Calculated properties

GGA-PBEsol predicts that WRu3 in Imm2 has a volume per atom of 13.9 Å3/atom.

r²SCAN predicts that RuCoAg2Al6 in P3m1, No. 156 (biaxially strained by -2.4% in the (10-10) plane) has a volume per atom of 15.4 Å3/atom.

r2SCAN+D3(BJ) gives NbS2 in P6_3/mmc, No. 194 a volume per atom of 19.1 Å3/atom.

HSE gives Ca7Bi3O2 in I4/mmm, No. 139 a volume per atom of 25.5 Å3/atom.